Calculated properties

With r2SCAN, we obtain for tetragonal Nb2CoCu (space group I4/mmm) an average volume per atom of 14.4 A^3/atom. Calculations on Hf5Rh (space group C2/m) with MACE-MPA-0 (machine-learned potential) yield an average volume per atom of 20.5 A^3/atom.